formula  system  functional  remark  E_CBM - E(1+/1-) [eV]
N on O's site in amorphous InGaZnO4 (cooled at 3 K/ps)  mean over sites  HSE06 (relaxed in HSE06)  a learned potential made the glass; not checked against measurements, and a related check on crystals missed; the RPA puts such levels lower in energy  0.97